Task: estimate the HSE06 hybrid DFT result for Mg2Sb2SeS3I2 [Cm].
Answer: theoretical band gap 1.92 eV

Q: What does PET-OMat-S (machine-learned potential) give for Mn5Pt [Cmmm]?
A: The energy of formation is -0.12 eV/atom.

Task: estimate the Vashishta (force field) result for wurtzite indium phosphide (-4.5% biaxial strain in the (10-10) plane).
Answer: energy relative to the unstrained cell 34.37 meV/atom and mean in-plane stress, positive in tension -4.556 GPa

Q: What does SevenNet-0 (machine-learned potential) give for L12 InNi3 (remark: without LO-TO splitting)?
A: The top optical phonon is 225 cm-1.

Task: estimate the PBEsol on HSE06 bands + spin-orbit coupling result for half-Heusler HfPdSn [F-43m] (at 1 GPa).
Answer: electron mobility at 300 K (mean over directions) 232.6 cm²/(V s) and hole mobility at 300 K (mean over directions) 116.3 cm²/(V s)

Task: estimate the MACE-MPA-0 (machine-learned potential) result for Pd3Mo [I4/mmm].
Answer: elastic constant C44 129.2 GPa, Poisson's ratio (Hill average) 0.305, longitudinal speed of sound in a polycrystal 5.358 km/s, transverse speed of sound in a polycrystal 2.835 km/s and elastic Debye temperature 380.2 K

Task: estimate the GW (G0W0@HSE06) result for Ga2AlP2Sb [Cm] (+1% biaxial strain in the (100) plane).
Answer: theoretical smallest direct gap 1.773 eV

Task: estimate the GGA-PBEsol result for Nb4TaZrN6 [P-6m2].
Answer: energy of formation -1.39 eV/atom

Q: What does PET-OMat-S (machine-learned potential) give for CuIr [P4mm]?
A: The lowest optical phonon at the zone centre (negative if imaginary) is 59.71 cm⁻¹.

Q: What does MS0 give for AlCuAuHf [F-43m]?
A: The density of states within about 0.2 eV of the Fermi level is 0.304 states/eV per atom and the mean Fermi velocity is 7.496 10⁵ m/s.

Task: estimate the r2SCAN meta-GGA result for Au2RbNa [P4/mmm].
Answer: volume 27.2 Å³/atom

Q: What does BEEF-vdW give for silver thioarsenate [I-42m]?
A: The energy of formation is -0.12 eV/atom.

Task: estimate the r2SCAN meta-GGA result for CaZn4Se4Te [Imm2] (+4.5% shear strain between [100] and [010]).
Answer: lowest optical phonon at the zone centre (negative if imaginary) 25.23 cm⁻¹, mean electronic relative permittivity 6.119 and long-wavelength refractive index (mean over directions) 2.474

Task: estimate the r2SCAN meta-GGA result for SnHfS4 [I-4].
Answer: hole mass (harmonic mean over directions) 1.238 m_e

Q: What does SCAN+rVV10 give for Ti2HgZnO6 [R3] (+1.2% uniaxial strain along [0001])?
A: The energy relative to the unstrained cell is 0.707 meV/atom and the uniaxial stress, positive in tension is 1.948 GPa.

Q: What does GGA-PBEsol give for Ca2GeSiN4 [I-4]?
A: The hole mass (harmonic mean over directions) is 0.968 m_e, the shear modulus (Hill average) is 65.39 GPa, the Young's modulus (Hill average) is 168.2 GPa, the elastic constant C11 is 324.1 GPa and the elastic constant C12 is 74.46 GPa.

Q: What does r2SCAN meta-GGA give for Mg3GeN3 [R-3] (remark: doubtful)?
A: The lattice thermal conductivity along the c axis at 300 K is 4.737 W/(m K).

Task: estimate the PET-OMAD-S (machine-learned potential) result for TiSi4C5 [I-4].
Answer: volume 10.9 Å³/atom

Task: estimate the HSE06 hybrid DFT result for IrW [P4/mmm].
Answer: density of states within about 0.2 eV of the Fermi level 0.317 states/eV per atom and mean Fermi velocity 10.19 10⁵ m/s

Q: What does AM05 give for LaYGeMoO8 [I-4] (remark: doubtful: it includes the strain energy of another functional's geometry)?
A: The energy of formation is -2.61 eV/atom.

Q: What does GGA-PBEsol give for V2Cr3 [I4/mmm]?
A: The density of states within about 0.2 eV of the Fermi level is 0.638 states/eV per atom, the shear modulus (Hill average) is 88.98 GPa, the Young's modulus (Hill average) is 238.4 GPa, the elastic constant C11 is 459.3 GPa, the elastic constant C12 is 140.8 GPa and the elastic constant C13 is 145.8 GPa.

Task: estimate the PET-MAD-S 1.6 (machine-learned potential) result for BiZr2Sb [R3m] (-1.5% uniaxial strain along [0001]).
Answer: volume 25.8 Å³/atom

Q: What does r2SCAN meta-GGA give for Be5Se2Te3 [I-4m2] (at 3 GPa)?
A: The volume is 19.6 Å³/atom.

Q: What does r2SCAN meta-GGA give for GaHg2KSe4 [I-4]?
A: The highest zone-centre vibration of the computed cell is 225.4 cm⁻¹.